1. WO2(C2H5)Cl/W(110): RPBE//rev-vdW-DF2 (remark: the same calculation in rev-vdW-DF2 missed its lab check; some starts fell apart, so it may be short-lived) formation energy relative to W(s), CH4(g), HCl(g), H2O(g) and H2(g) -1.12 eV
2. amorphous In-Ga-Zn-O (In:Ga:Zn = 3:1:2), In atom (bonded to 5 O; 2.64 Å from the defect) at an O vacancy holding one H (charge +1; as H on metal; the missing O was bonded to 3 In; nearest metals In at 2.1 Å, In at 2.2 Å, In at 2.6 Å, Zn at 3.3 Å and Zn at 3.5 Å): HSE06 on r2SCAN geometries (remark: such values missed their lab check, which had only other elements; a learned potential made the glass) nuclear quadrupole interaction constant C_Q(¹¹⁵In) -204 MHz
3. gaseous CrO2(OH), name: hydroxodioxochromium: ωB97M-V//ωB97X-D3(BJ) (remark: not checked against measurements; the double hybrid and the other functionals disagree) adiabatic electron affinity EA_ad 2.79 eV
4. amorphous Si3N4 surface with 4.3 NH2 nm⁻² and 4.3 NH nm⁻², PH3 adsorbed, slab cell with a surface area of 1.16 nm²: ωB97M-V//r2SCAN+rVV10 (remark: not checked against measurements; one patch of a glass that a learned potential made; the slab has a lower form) molecular adsorption energy (negative if bound) -0.36 eV
5. a-InGaZnO4 model prepared by cooling at 270 K/ps, O atom (bonded to 2 In and 1 Ga; to 3 In and 1 Ga without the defect; 3.66 Å from the defect) at interstitial H (charge +1; as a hydroxyl; nearest metals Ga at 2.4 Å, Ga at 2.6 Å, In at 2.7 Å, In at 2.8 Å and Ga at 2.9 Å): r²SCAN (remark: such values missed their lab check; a learned potential made the glass) ¹⁷O NMR quadrupolar coupling parameter C_Q 3.48 MHz, quadrupole asymmetry parameter η 0.52
6. 3C-carborundum, Fe dopant on a C site, charge state +2, 2 unpaired electrons, off-site Fe resembling a vacancy-interstitial pair, free-carrier scattering neglected: PBEsol (partly with r2SCAN force constants) + T-matrix and Boltzmann transport (remark: the same calculation in r2SCAN missed its lab check on dopants that give free carriers; the defect's scattering is probably a little low; leaves out scattering by the defect's spin or reorientation; may not be converged in the phonon mesh; from a small supercell, whose images affect the defect strongly; rough, as it relaxed to another structure than r2SCAN's; that move may be an artifact of one k-point; rough, as its distortion may be an artifact of one k-point; sensitive to a small gap between the defect's levels) lattice thermal conductivity (LTC) with 1 × 10^17 defects/cm^3 at T = 300 K 480 W/m-K, phonon thermal conductivity at 300 K and a defect density of 1 × 10¹⁸ cm⁻³ 454 W/m-K, phononic thermal conductivity at 300 K with 1 × 10¹⁹ defects per cubic centimetre 330 W/m-K, κ_L at 300 K with 1 × 10²⁰ defects/cm³ 148 W/m-K
7. α-cristobalite SiO2(101) surface with 4.9 single silanol groups per nm², Si atom (in C4H11NSi; bonded to N and 2 C, and to O of the surface) of the adsorbed product of the step O-SiMe2(NMe2)* + H → O-SiMe2(NMeCH2)* + H2 (earlier: SiMe2(NMe2)2 binds at O-H and loses NMe2 as HNMe2), adsorption density 0.61 nm⁻²: r2SCAN+rVV10 (remark: the product may have lower forms) d_Si-N 1.77 angstrom, d_Si-C 1.85 angstrom, silicon–oxygen bond distance to the surface 1.64 angstrom, height h above the top non-H atom of the adsorbate-free slab 1.6 angstrom
8. C2H4* dissociation to CH2CH* + H* on O/Mo(110) with 8.0 O atoms/nm², lateral cell area: 1.12 nm²: harmonic transition-state theory on r2SCAN+rVV10//rev-vdW-DF2 (remark: the same calculation in rev-vdW-DF2 missed its lab check on clean surfaces' barriers; the layer rearranges into a higher form than its reference, and a lower one may exist; any barrier to entering the layer is left out) log10 of the unblocked reaction probability per gas-surface encounter at 300 °C (no blocking by the layer) 0.0
9. cubic diamond (carbon), B interstitial defect, net charge -1 e: HSE06 (remark: from a small supercell, whose images affect the defect strongly) separation between the boron atom and each of its 2 nearest carbon atoms 1.57 angstrom, radial force constant k_r between B and each of its 2 nearest C neighbours 17.6 eV/Å², B–C distance (3rd nearest C atom) 1.58 angstrom, B–C stretching force constant for the 3rd nearest C atom 15.7 eV/Å², d(B–C) for the 4th nearest C atom 1.60 angstrom, B–C stretching force constant for the 4th nearest C atom 13.1 eV/Å²
10. AlAs (110) surface, otherwise clean, reaction AsH3(g) + CH3* → AsH2* + CH4(g) (exchange with a surface group; the molecule's H atom bonds to the surface group's C atom, and the rest of the molecule stays on the surface) at a surface Al atom, neighbouring As capped by H, 1.36 nm² simulation cell: r2SCAN+rVV10 net Bader charge of the reacting Al atom at the saddle point 2.15 e, net Bader charge of the reacting C atom at the saddle point -0.63 e, net Bader charge of the reacting As atom at the saddle point 0.12 e, net Bader charge of the reacting H atom at the saddle point 0.14 e
11. (100) face of bare copper, ordered monolayer of the alkyne C14H26 (R-C≡CH → RCC* + ½ H2, R = dodecyl), 5.26 molecules/nm², 2 per cell: r2SCAN+rVV10 on rev-vdW-DF2 geometries (remark: not checked against measurements) SAM formation energy per molecule vs the unfunctionalized surface and gas-phase precursor (negative if exothermic) -2.28 eV, φ (uncoated substrate) 4.66 eV
12. Co/Si-terminated CoSi(100) with adsorbed CH3CH(CH3)NC(CH3)NC(CH2)CH3: r2SCAN+rVV10//rev-vdW-DF2 (remark: the same calculation in rev-vdW-DF2 missed its lab check; the slab's lower magnetic state isn't used) formation energy (gas-phase references: CH4, NH3, H2) 5.84 eV
13. amorphous HfO2 between Ti3AlC(001) electrodes, O atom (bonded to 3 Hf at 2.04 to 2.19 Å and 1 Ti at 2.08 Å; 2.1 Å into the amorphous HfO2 from the electrode's outer plane) in a stack: LAK ΔSCF on r2SCAN geometries (remark: atoms' shifts narrowly missed their lab check; one small model of the interface; the stack's own moments are left out; the oxide's binding energies are probably too high) Fermi-level-referenced O 1s binding energy (calibrated with one measured line) 531.43 eV
14. amorphous Ga2O3, Ga atom (neighbours O at 1.82, 1.83, 1.89 and 1.93 Å; nearest metal Ga at 3.08 Å; 2.25 Å from the defect) at interstitial H (charge 0; as H on metal; nearest metals Ga at 1.8 Å, Ga at 2.2 Å, Ga at 2.6 Å, Ga at 2.8 Å and Ga at 3.4 Å): r²SCAN (remark: a learned potential made the glass; this method's Ga and In couplings were 30 to 70% too small in two measured radicals; the isotropic part lacks core polarization; this form is never the stable one in HSE06) ⁶⁹Ga isotropic HFC constant -87.0 MHz, ⁶⁹Ga hyperfine tensor eigenvalue closest to zero -83.0 MHz, intermediate-magnitude principal component of the gallium-69 hyperfine interaction -86.0 MHz, ⁶⁹Ga hyperfine coupling A_zz (largest-magnitude principal value) -92.0 MHz
15. ReF2⁻ + O dissociation channel of electron attachment to an isolated ReOF2 molecule: ωB97M-V//ωB97X-D3(BJ) (remark: not checked against measurements) thermodynamic threshold (T = 0 K) 4.68 eV
16. wz-GaN:Zn,Sn with 8.33% Zn and 8.33% Sn as percentages of all cation sites, fully relaxed, single Ga40Zn4Sn4N48 SQS, single domain: HSE06 (remark: not checked against measurements) elastic stiffness constant C11 343 GPa, elastic stiffness constant C12 129 GPa, elastic stiffness constant C13 96 GPa, elastic stiffness constant C33 363 GPa, elastic stiffness constant C44 92 GPa
17. baddeleyite-type hafnium dioxide, Co interstitial defect, lowest-energy structure taken separately for each charge: DD-r2SCAN (remark: not checked against measurements) relaxation volume for q = +3, E_F at the VBM 6.1 Å3, relaxation volume ΔV_rel of the +3 charge state, Fermi energy at the conduction band edge 9.9 Å3
18. the gas-phase dissociative electron attachment e⁻ + Mo(PF3)4 → Mo(PF3)3⁻ + PF3: PBE0-D3(BJ)//ωB97X-D3(BJ) (remark: not checked against measurements) thermodynamic threshold (T = 0 K) -0.15 eV
19. reaction Ni(iPr-amd)2* → Ni(iPr-amd)* + iPr-amd* on Al/Ni-terminated NiAl(110), iPr-amd: N,N'-diisopropylacetamidinate: optB88-vdW//rev-vdW-DF2 (remark: this method puts whole depositions too far uphill) reaction energy for separately adsorbed reactants and products -1.35 eV
20. gaseous ZnH(OMe), name: hydrido(methoxo)zinc: ωB97M-V//ωB97X-D3(BJ) cation energy change on optimisation from the neutral molecule's geometry -0.32 eV
21. O(2×2)/Ru(0001) surface with hcp-site O at 1/4 ML coverage, Si atom (bonded to 3 C and Cl) of intact adsorbed SiMe3Cl, adsorption density 0.99 nm⁻²: r2SCAN on r2SCAN+rVV10 geometries (remark: at best metastable, as a reacted form is lower) atoms-in-molecules (AIM) charge on Si in the ground state 2.77 e, final-state partial charge on Si from Bader analysis, including the charge of the core hole 1.78 e, Bader electron gain ΔN of the adsorbate in response to core ionization (overestimates the transferred charge) 0.49
22. MoO2Cl bound to the (001) face of β-Mo2N terminated by both molybdenum and nitrogen: detailed balance with unit sticking on optB88-vdW//rev-vdW-DF2 (remark: the same calculation in rev-vdW-DF2 missed its lab check on binding energies) log10 of the rate constant for desorption in s⁻¹ at 200 °C -37.5, log10 of the rate constant for desorption in s⁻¹ at 300 °C -27.7, log10 of the rate constant for desorption in s⁻¹ at 400 °C -20.8
23. otherwise H-covered Si0.5Ge0.5(001)-2×1, strained to the lattice of Si (−2.0%), reaction Ge2H6(g) → GeH3* + GeH3* (dissociative adsorption) at the two atoms of one dimer (bare Ge and bare Ge), 2.36 nm² cell: r2SCAN+rVV10 (remark: not checked against measurements; one random arrangement of the alloy; other bonds change too; the product isn't quite the equation's) reaction energy from separated reactants to product -0.77 eV
24. B2H6/NH-terminated TiN(111), NH filling the next N layer, molecular adsorption, coverage 1.08 nm⁻²: r2SCAN+rVV10 (remark: an idealized termination) total Bader charge summed over the adsorbate atoms, net of nuclear charge -0.03 e, ΔΦ_ads 0.14 eV